First-principles data

At the r2SCAN+rVV10 level, the band of the Mo-Cl stretch of Cl bonded to Mo (one mode per cell) at the reacting site before the step MoO2Cl* → MoO2* + Cl* (earlier: MoO2Cl2 dissociates at its bond to Cl) on bare Ge(100), with buckled dimers (p(2×2)) (1.3 nm² cell) shows a harmonic vibrational wavenumber ν̃ of 408 cm^-1. According to rev-vdW-DF2, the band of the bend of OH bonded to Si (mixed with the Si-O stretch of OH bonded to Si; one mode per cell) at the reacting site after the step O-MoCl4* + H2S → O-MoCl3(SH)* + HCl (earlier: MoCl5 binds at O-H and loses Cl as HCl) on α-cristobalite SiO2(101) with 4.9 single silanols per nm² (1.6 nm² cell) (remark: such values missed their lab check in r2SCAN+rVV10; the product may have lower forms) has a harmonic vibrational wavenumber ν̃ of 971 cm^-1. According to HSE06 at r2SCAN's lattice, the vacancy-N pair (V$_{\mathrm{In}}$–N$_{\mathrm{O}}$) in InGaZnO$_4$ (indium gallium zinc oxide) in P2/m (Ga and Zn ordered in rows, charge +1, C1 symmetry, local vibrational mode: the 2nd highest of 3 found about its light atoms, an asymmetric O-N-O stretch) (remark: its lab check passed, but had no case like this; the defect has a further local mode, which wasn't calculated) has an ω$_{harm}$ of 917 cm^-1. According to GGA-PBEsol, the band of the antisymmetric Si-N stretch of N bonded to Hf and two Si (one mode per cell) at the reacting site before the step N-H* + N-Hf(NH2)3* → (N)2Hf(NH2)2* + NH3 (earlier: HfCl4 binds at N-H and loses Cl as HCl, then NH3 replaces the grafted group's Cl with NH2, releasing HCl (three times)) on (0001)-oriented β-Si$_3$N$_4$ with 6.0 NH$_2$ and 6.0 NH surface species per nm² (slab model with a cell area of 1.5 nm²) (remark: such values missed their lab check in r2SCAN+rVV10) has a harmonic vibrational wavenumber ν̃ of 1028 cm^-1.